Calculated properties

DFT (r2SCAN) run on ordered Ga₀.₇₅Al₀.₂₅P [P-43m, #215], Bi dopant on a Ga site, an ordered alloy finished: Bader charge of the Bi atom (defect charge +2) = 0.81 e, Bader charge of the Bi atom (defect charge +1) = 0.82 e, Bader charge of the Bi atom (defect charge 0) = 0.83 e
r2SCAN+rVV10 run on clean InAs(110) surface, neutral Bi atom on As's site, 1.57 nm² cell finished: Bader charge of the Bi atom (in the top atomic layer) = -0.28 e, Bader charge of the Bi atom (in the second atomic layer) = -0.48 e, Bader charge of the Bi atom (in the third atomic layer) = -0.51 e, Bader charge of the Bi atom (in the fourth atomic layer) = -0.49 e, Bader charge of the Bi atom (in the sixth atomic layer) = -0.50 e
r2SCAN+rVV10 run on cristobalite-like GeSe₂ [I-42d, #122], Bi dopant on a Se site finished: Bader charge of the Bi atom (defect charge +1) = 0.79 e, Bader charge of the Bi atom (defect charge 0) = 0.47 e, Bader charge of the Bi atom (defect charge -1) = 0.38 e